1. HF/GaAs(110) (6.7 molecules nm⁻² adsorbed on the clean surface), reaction HF(g) → HF(surface, split or whole), surface unit cell of 1.35 nm²: RPBE//r2SCAN+rVV10 (remark: r2SCAN+rVV10 missed its lab check on metals) average reaction energy from zero to this coverage -0.47 eV, average ΔE of reaction over the coverage range from 4.4 per nm² to the present coverage -0.19 eV